Task: estimate the DFT (PBEsol) result for CrP2 (P6/mmm, No. 191) (remark: not the ground state).
Answer: density 5.033 g/cm³, mean distance to the nearest neighbour 2.437 Å, lattice constant a 4.166 Å, lattice constant c 2.502 Å and mean distance from the P site to its 3 nearest neighbours 2.405 Å

Q: What does DFT (PBEsol) give for MoNbN (P3m1, No. 156)?
A: The density is 8.827 g/cm³, the mean distance to the nearest neighbour is 2.110 Å, the lattice constant a is 3.084 Å, the lattice constant c is 4.635 Å and the mean distance from the Mo site to its 3 nearest neighbours is 2.098 Å.

Task: estimate the DFT (PBE) result for Na2WO4 (Fd-3m, No. 227) (biaxial ε_∥ = +1.6%, (001) plane).
Answer: density 4.827 g/cm³, mean distance to the nearest neighbour 1.978 Å, shortest distance from Na to its first shell of neighbours 2.404 Å, longest distance from Na to its first shell of neighbours 2.482 Å and strain normal to the (001) plane -1.023 %

Q: What does DFT (PBEsol) give for ordered In0.375Al0.625N (Cm, No. 8)?
A: The density is 5.041 g/cm³, the mean distance to the nearest neighbour is 1.936 Å, the lattice constant a is 21.32 Å, the lattice constant b is 3.243 Å, the lattice constant c is 5.655 Å and the β of the conventional cell is 94.96 °.

Q: What does DFT (PBEsol) give for Ag2CdPb (Fm-3m, No. 225)?
A: The density is 10.71 g/cm³, the mean distance to the nearest neighbour is 2.998 Å, the lattice constant a is 6.925 Å and the mean distance from the Ag site to its 8 nearest neighbours is 2.998 Å.

Q: What does DFT (PBE) give for Ba4ScNbSe8 (C2/m)?
A: The density is 5.028 g/cm³, the mean distance to the nearest neighbour is 2.784 Å, the lattice constant a is 17.35 Å, the lattice constant b is 5.125 Å, the lattice constant c is 10.26 Å and the β of the conventional cell is 107.2 °.

Q: What does DFT (PBE) give for willemite-II Si3N4 (I-43d)?
A: The density is 3.380 g/cm³, the mean distance to the nearest neighbour is 1.761 Å, the lattice constant a is 6.508 Å and the mean distance from the Si site to its 4 nearest neighbours is 1.761 Å.
Experimentally, Si3N4 (β, P63/m) has a density of 3200 kg/m³.

Task: estimate the DFT (PBEsol) result for Sn2BiTaO6 (P4/mmm, No. 123).
Answer: density 8.114 g/cm³, mean distance to the nearest neighbour 2.215 Å, lattice constant a 4.191 Å, lattice constant c 8.429 Å and mean distance from the Sn site to its 12 nearest neighbours 2.971 Å

Task: estimate the r2SCAN+rVV10 result for B2Te3 (R-3c, No. 167).
Answer: density 4.912 g/cm³, mean distance to the nearest neighbour 2.171 Å, lattice constant a 6.421 Å, lattice constant c 22.98 Å and mean distance from the Te site to its 2 nearest neighbours 2.171 Å

Task: estimate the DFT (PBE) result for Cd6S3Se2Te (P4/mmm, No. 123).
Answer: density 6.301 g/cm³, mean distance to the nearest neighbour 2.789 Å, lattice constant a 4.034 Å, lattice constant c 17.11 Å and mean distance from the Cd site to its 6 nearest neighbours 2.852 Å

Q: What does DFT (PBEsol) give for Ru3NiSi8 (R-3m)?
A: The density is 5.665 g/cm³, the mean distance to the nearest neighbour is 2.391 Å, the lattice constant a is 3.823 Å, the lattice constant c is 40.76 Å and the mean distance from the Ru site to its 8 nearest neighbours is 2.442 Å.

Task: estimate the DFT (PBEsol) result for Sn2GeC (P-4m2, No. 115).
Answer: density 6.180 g/cm³, mean distance to the nearest neighbour 2.350 Å, lattice constant a 3.909 Å, lattice constant c 5.664 Å and mean distance from the C site to its 4 nearest neighbours 2.279 Å

Task: estimate the DFT (PBEsol) result for InN (F-43m, No. 216).
Answer: density 6.890 g/cm³, mean distance to the nearest neighbour 2.160 Å, lattice constant a 4.989 Å and shortest distance from In to another atom 2.160 Å
Experimentally, it has a density of 6.97 g/cm³ (cubic, X-ray) and a = 4.98 Å (3C, 298 K).

Task: estimate the DFT (PBEsol) result for YGaSb2 (C2221).
Answer: density 6.788 g/cm³, mean distance to the nearest neighbour 2.857 Å, lattice constant a 4.231 Å, lattice constant b 21.64 Å, lattice constant c 4.297 Å and mean distance from the Y site to its 10 nearest neighbours 3.203 Å

Task: estimate the DFT (PBEsol) result for Lu4PN3 (Pm-3m, No. 221).
Answer: density 10.80 g/cm³, mean distance to the nearest neighbour 2.458 Å, lattice constant a 4.916 Å and mean distance from the N site to its 6 nearest neighbours 2.458 Å

Q: What does PBE+D3(BJ) give for ZnPb3O4 (P4mm, No. 99)?
A: The density is 8.486 g/cm³, the mean distance to the nearest neighbour is 2.226 Å, the lattice constant a is 4.018 Å, the lattice constant c is 9.102 Å and the mean distance from the Pb site to its 4 nearest neighbours is 2.344 Å.